Calculated properties

BiFe2MnO6 (R3), at 3 GPa by DFT (PBE) => atomic volume 11 A^3/atom
ScAlO3 (R-3c) by DFT-LDA => hole effective mass (harmonic mean over directions) 0.917 m₀